Within DFT-r2SCAN, Sn2PdBa8 in C2/m is found to have a g(E_F) of 0.65 per eV per atom. Zr4CuInC2 in P-6m2 was studied in DFT-r2SCAN, where its absorptive part of the interband relative permittivity at 0.5 eV equals 37, its absorptive part of the interband relative permittivity at 0.75 eV equals 45, its absorptive part of the interband relative permittivity at 1 eV equals 44, its absorptive part of the interband relative permittivity at 1.25 eV equals 24, its absorptive part of the interband relative permittivity at 1.5 eV equals 17 and its absorptive part of the interband relative permittivity at 2 eV equals 12.